DFT results

compound	system	functional	remark	result
elementary step Al(C$_2$H$_5$)$_3$Cl* + NiCl* → Al(C$_2$H$_5$)$_2$Cl* + Ni(C$_2$H$_5$)Cl* on Al-terminated Ni$_2$Al$_3$(10$\bar{1}$1)	-	optB88-vdW//rev-vdW-DF2	the same calculation in rev-vdW-DF2 missed its lab check	activation barrier from the separately adsorbed reactants 1.15 eV
the reaction cyclo[C(CH3)CH(O)CHCHCH]* + O* → cyclo[C(CH3)CH(O)CHCCH]* + OH* on Ir(100)	-	optB88-vdW//rev-vdW-DF2	the same calculation in rev-vdW-DF2 missed its lab check; the barrier may be too low, as DFT didn't follow the whole path	activation barrier from the separately adsorbed reactants 1.28 eV
the reaction MoF6* + SiCl3* → MoF5* + SiCl3F* on Si-terminated Mo5Si3(110)	-	r2SCAN+rVV10//rev-vdW-DF2	the same calculation in rev-vdW-DF2 missed its lab check; further bonds break past the saddle	activation barrier from the separately adsorbed reactants 1.80 eV
reaction TiBr4* + Al* → TiBr3* + AlBr* on Al-terminated γ-TiAl(110) precovered with 17.5 Al per nm²	slab cell with a surface area of 1.37 nm²	optB88-vdW//rev-vdW-DF2	the same calculation in rev-vdW-DF2 missed its lab check on clean surfaces' barriers	activation barrier from the separately adsorbed reactants 0.39 eV; energy of the transition state less that on the clean surface, both relative to the gas 0.87 eV
reaction Cu(Me-amd)* + H* → Cu* + HMe-amd* on Al-terminated θ-CuAl2(001) precovered with 16.4 H per nm²	1.46 nm² cell, HMe-amd: N,N'-dimethylacetamidine, Me-amd: N,N'-dimethylacetamidinate	RPBE//rev-vdW-DF2	the surface itself rearranges; the layer rearranges into a higher form than its reference, and a lower one may exist; an adsorbed state may be short-lived; it may split as it lands; the barrier may be too high, as the path starts above the reactants' lowest state; the search may have missed a lower arrangement of the layer; may include a further rebuilding of the surface; a lower path, on which other bonds change too, may exist; the barrier may be too low, as DFT didn't follow the whole path; DFT didn't follow the whole path	activation barrier from the separately adsorbed reactants 2.48 eV
CH$_3$C(CH)O* + O* → CH$_3$C(C)O* + OH* step on the (111) surface of Pt	-	r2SCAN+rVV10//rev-vdW-DF2	the same calculation in rev-vdW-DF2 missed its lab check; a lower path, on which other bonds change too, may exist	activation barrier from the separately adsorbed reactants 1.52 eV
Langmuir–Hinshelwood step HCOOH* + Cl* → HCOO* + HCl* on the (321) surface of Mo precovered with 7.2 Cl per nm²	slab cell with a surface area of 1.11 nm²	RPBE//rev-vdW-DF2	the layer rearranges into a higher form than its reference, and a lower one may exist; the barrier may be too high, as the path starts above the reactants' lowest state	activation barrier from the separately adsorbed reactants 1.59 eV
elementary reaction AlH3Br(ads) + ZrBr3(ads) → ZrHBr3(ads) + AlH2Br(ads) on the Al-terminated (110) surface of ZrAl3 (D0_23)	-	RPBE//rev-vdW-DF2	-	activation barrier from the separately adsorbed reactants 0.17 eV
surface step Si$_2$H$_6$* + Cl* → SiH$_3$SiH$_2$* + HCl* on the Si-terminated CoSi$_2$(111) surface carrying 9.0 preadsorbed Cl per nm²	slab cell with a surface area of 1.12 nm²	r2SCAN+rVV10//rev-vdW-DF2	the same calculation in rev-vdW-DF2 missed its lab check on clean surfaces' barriers; the surface itself rearranges; the layer rearranges into a higher form than its reference, and a lower one may exist; the barrier may be too high, as the path starts above the reactants' lowest state; may include a further rebuilding of the surface	activation barrier from the separately adsorbed reactants 2.22 eV
HfBr$_2$ + H → HfBr + HBr reaction with all species adsorbed on Hf/N-terminated HfN(100)	-	r2SCAN+rVV10//rev-vdW-DF2	the same calculation in rev-vdW-DF2 missed its lab check; a lower path, on which other bonds change too, may exist; freeing the products takes more than this barrier; a reactant or product has no intact minimum	activation barrier from the separately adsorbed reactants 3.77 eV
reaction Rh(cod)(Cp)* + O* → Rh(cyclo[CCHCHCHCH])(cod)* + OH* on Rh(211) precovered with 7.9 O per nm²	1.78 nm² cell, cod: 1,5-cyclooctadiene	r2SCAN+rVV10//rev-vdW-DF2	the same calculation in rev-vdW-DF2 missed its lab check on clean surfaces' barriers; the surface itself rearranges; the layer rearranges into a higher form than its reference, and a lower one may exist; an adsorbate's ring lies on the surface, and has nearly left its metal; the slab's lower magnetic state isn't used	activation barrier from the separately adsorbed reactants 1.13 eV
reaction Cu(hfac)(cod)* + O* → Cu(cyclo[CH2CH2CHCHCH2CHCHCH])(hfac)* + OH* on Cu(111)	cod: 1,5-cyclooctadiene, hfac: hexafluoroacetylacetonate	RPBE//rev-vdW-DF2	a lower minimum lies just before the saddle	activation barrier from the separately adsorbed reactants 1.26 eV
Langmuir–Hinshelwood step cyclo[CH(O)CHCHCHCHCH](a) + O(a) → cyclo[CCHCH(O)CHCHCH](a) + OH(a) over W(110)	-	r2SCAN+rVV10//rev-vdW-DF2	the same calculation in rev-vdW-DF2 missed its lab check	activation barrier from the separately adsorbed reactants 1.65 eV
Ta(CH$_3$)$_3$Cl$_2$_ad + H_ad → Ta(CH$_3$)$_3$Cl_ad + HCl_ad on TaN(10$\bar{1}$1) (ε phase, N-terminated)	-	optB88-vdW//rev-vdW-DF2	the same calculation in rev-vdW-DF2 missed its lab check; a much lower path may exist; only an estimate, as no saddle converged; a reactant or product has no intact minimum	activation barrier from the separately adsorbed reactants 2.74 eV
reaction H2* + Cl* → HCl* + H* on Si-terminated NiSi2(111) precovered with 9.5 Cl per nm²	slab cell with a surface area of 1.15 nm²	optB88-vdW//rev-vdW-DF2	the same calculation in rev-vdW-DF2 missed its lab check on clean surfaces' barriers; the surface itself rearranges; the barrier may be too high, as the path starts above the reactants' lowest state; the layer rearranges into a higher form than its reference, and a lower one may exist; DFT didn't follow the whole path	activation barrier from the separately adsorbed reactants 2.05 eV; reverse activation barrier from the separately adsorbed products 2.01 eV
reaction Ti(N(CH3)2)2Cl2* + Si* → Ti(N(CH3)2)2Cl* + SiCl* on Si-terminated C54-TiSi2(111) precovered with 8.8 Si per nm²	slab cell with a surface area of 1.82 nm²	optB88-vdW//rev-vdW-DF2	the same calculation in rev-vdW-DF2 missed its lab check on clean surfaces' barriers; the search may have missed a lower arrangement of the layer; the barrier may be too low, as DFT didn't follow the whole path	activation barrier from the separately adsorbed reactants 0.29 eV
Langmuir–Hinshelwood step NH$_3$* + Cl* → NH$_2$* + HCl* on the (0001) surface of Ru precovered with 5.9 Cl per nm²	slab cell with a surface area of 1.02 nm²	r2SCAN+rVV10//rev-vdW-DF2	the same calculation in rev-vdW-DF2 missed its lab check on clean surfaces' barriers	activation barrier from the separately adsorbed reactants 2.05 eV; reverse activation barrier from the separately adsorbed products 0.51 eV